Computed values

Calculations on lutetium on the hafnium site next to carbon on the oxygen site (LuHf–CO) in m-hafnium oxide (charge 0, spin 1/2, on the O site with 3 Hf at a mean 2.08 Å, about C1 symmetry, nucleus: Hf with 7 O at 2.04 to 2.24 Å, 3.14 Å from the atom with the most spin) with HSE (remark: the isotropic part lacks core polarization) yield a principal ¹⁷⁷Hf hyperfine value (smallest in size) of 22.3 MHz, a principal ¹⁷⁷Hf hyperfine value (middle in size) of 22.8 MHz and a principal ¹⁷⁷Hf hyperfine value (largest in size) of 27.6 MHz.